[PBEsol+DMFT] ZnNiCo2N (#123): largest lasting moment of a d shell in the paramagnet = 0.697 μB, largest instantaneous moment of a d shell = 1.521 μB, mass enhancement of the quasiparticles = 2.446
[PBEsol+DMFT] Al3CuRh2 (#156): largest lasting moment of a d shell in the paramagnet = 0.089 μB, largest instantaneous moment of a d shell = 1.216 μB, mass enhancement of the quasiparticles = 1.119
[PBEsol+DMFT] NiPtS4 (#10): largest lasting moment of a d shell in the paramagnet = 0.081 μB, largest instantaneous moment of a d shell = 1.019 μB, mass enhancement of the quasiparticles = 1.090
[PBEsol+DMFT] W2MoPt (Pmmm): largest lasting moment of a d shell in the paramagnet = 0.110 μB, largest instantaneous moment of a d shell = 1.737 μB, mass enhancement of the quasiparticles = 1.035
[PBEsol+DMFT] Co2CaO6 (#162): largest lasting moment of a d shell in the paramagnet = 1.399 μB, largest instantaneous moment of a d shell = 1.996 μB, mass enhancement of the quasiparticles = 2.827
[PBEsol+DMFT] ordered Cs0.5Rb1.5PdTe2 (#5): largest lasting moment of a d shell in the paramagnet = 0.000 μB, largest instantaneous moment of a d shell = 0.705 μB
[PBEsol+DMFT] GaCo2FeC (#123): largest lasting moment of a d shell in the paramagnet = 0.747 μB, largest instantaneous moment of a d shell = 1.880 μB, mass enhancement of the quasiparticles = 1.936
[PBEsol+DMFT] Fe4Nb (#139): largest lasting moment of a d shell in the paramagnet = 2.095 μB, largest instantaneous moment of a d shell = 2.519 μB